Simulation summary

NiPd<sub>3</sub>Ga (space group C2/m) by r²SCAN → electric field gradient V<sub>zz</sub> at Ni 1.81 ×10²¹ V/m², η of the EFG at Ni 0.45, Ni quadrupolar coupling constant C<sub>Q</sub> (absolute value) 7.09 MHz, highest ν<sub>NQR</sub>(Ni) 3.66 MHz, electric field gradient V<sub>zz</sub> at Ga 4.55 ×10²¹ V/m², η of the EFG at Ga 0.76
Eu<sub>2</sub>LuNbO<sub>6</sub> (space group P2<sub>1</sub>/c) by r2SCAN+U → Néel point 5.7 K, mean-field ordering temperature 6.7 K, Curie–Weiss temperature 1.1 K, maximum magnon velocity 0.16 km s⁻¹
SrAu<sub>4</sub>ZnIn (space group I-4m2) by r²SCAN → Au quadrupolar coupling constant C<sub>Q</sub> (absolute value) 158 MHz, highest ν<sub>NQR</sub>(Au) 79.2 MHz
Ag<sub>6</sub>W<sub>3</sub>O<sub>8</sub>(TeO<sub>3</sub>)<sub>4</sub> (space group C2/c), W<sub>i</sub> center, in equilibrium with the phases into which the crystal would decompose by r2SCAN with HSE06 band edges → formation energy in the +6 charge state with the Fermi level at the valence band maximum -3.91 eV, formation energy in the +5 charge state with the Fermi level at the valence band maximum -1.73 eV, formation energy in the +4 charge state with the Fermi level at the valence band maximum 0.47 eV, formation energy in the +3 charge state with the Fermi level at the valence band maximum 2.72 eV, formation energy in the +1 charge state with the Fermi level at the valence band maximum 5.84 eV, formation energy in the 0 charge state with the Fermi level at the valence band maximum 8.09 eV
Ca<sub>5</sub>Ga<sub>2</sub>As (space group I4/mcm) by r²SCAN → As quadrupolar coupling constant C<sub>Q</sub> (absolute value) 6.37 MHz, highest ν<sub>NQR</sub>(As) 3.61 MHz
MnPt<sub>2</sub>Zn (space group I4/mmm) by r²SCAN → electric field gradient V<sub>zz</sub> at Pt 17.3 ×10²¹ V/m², η of the EFG at Pt 0.00
Sr<sub>2</sub>Hf<sub>3</sub>O<sub>8</sub> (space group C2/m), Nb<sub>Hf</sub> center, site 4h at 0 0.26 0.5, in the growth that favours it most by r2SCAN with HSE06 band edges → formation energy in the +1 charge state with the Fermi level at the valence band maximum -3.80 eV, formation energy in the 0 charge state with the Fermi level at the valence band maximum 0.42 eV, formation energy in the -1 charge state with the Fermi level at the valence band maximum 5.31 eV, formation energy in the -2 charge state with the Fermi level at the valence band maximum 10.85 eV, formation energy in the -3 charge state with the Fermi level at the valence band maximum 16.94 eV
FeBON (space group P4/nmm) by r2SCAN+SOC → anisotropy constant K -1.14 MJ/m³, E<sub>MAE</sub> -0.24 meV per magnetic atom
Ba<sub>3</sub>Ge<sub>2</sub>N<sub>2</sub> (space group P2<sub>1</sub>/m), conduction electrons by r2SCAN+SOC (remark: The undoped crystal's own electrons and holes change the coefficient by 10 μV/K or more up to 10²¹ per cm³ at 300 K, up to 10²¹ at 600 K and up to 10²¹ at 900 K, and the second set's often at heavier doping and lower temperature too. Those values hang on the overlap, and on giving electrons and holes the same relaxation time. r2SCAN can close a real gap. HSE06 gives these bands no gap) → Seebeck coefficient α for a doping density of 1e+20/cm³ at 300 K -5 uV/K
Ba<sub>8</sub>Pd<sub>2</sub>Pt (space group C2/m) by r²SCAN → stiffness coefficient c<sub>46</sub> 0.3 GPa
ZrNiRhIr (space group Pmmm), 193Ir Mössbauer spectrum by r²SCAN → nuclear quadrupole splitting of Ir -1.91 mm/s, electric field gradient V<sub>zz</sub> at Ir -11.4 ×10²¹ V/m², η of the EFG at Ir 0.75
V2O5 (space group C2/m), Mo on V's site, in equilibrium with the phases into which the crystal would decompose by r2SCAN+rVV10 with HSE06 band edges (remark: further charges may be stable) → formation energy in the +1 charge state with the Fermi level at the valence band maximum -2.14 eV, formation energy in the 0 charge state with the Fermi level at the valence band maximum 0.42 eV
Ba<sub>3</sub>Ag<sub>4</sub>Ga<sub>2</sub> (space group C2/m) by r²SCAN → electric field gradient V<sub>zz</sub> at Ga 2.60 ×10²¹ V/m², η of the EFG at Ga 0.84, Ga quadrupolar coupling constant C<sub>Q</sub> (absolute value) 10.8 MHz, highest ν<sub>NQR</sub>(Ga) 5.98 MHz
GaAlSbAs (space group R3m) by r2SCAN+rVV10 → √⟨u_c²⟩ of Ga at 298 K 0.103 Å, root-mean-square displacement of gallium perpendicular to the c axis at 298 K 0.103 Å, √⟨u_c²⟩ of Al at 298 K 0.104 Å, root-mean-square displacement of aluminum perpendicular to the c axis at 298 K 0.110 Å, √⟨u_c²⟩ of Sb at 298 K 0.099 Å, root-mean-square displacement of antimony perpendicular to the c axis at 298 K 0.104 Å
ilmenite-type TiSnO3 (space group R-3), Cr on Ti's site, in the growth that favours it most by r2SCAN+rVV10 with HSE06 band edges (remark: further charges may be stable) → defect formation enthalpy with the Fermi energy at midgap 0.03 eV
La<sub>2</sub>Rh<sub>4</sub>AuGe<sub>3</sub> (space group P-4m2), 197Au Mössbauer spectrum by r²SCAN → nuclear quadrupole splitting of Au 0.12 mm/s, electric field gradient V<sub>zz</sub> at Au 1.17 ×10²¹ V/m², η of the EFG at Au 0.00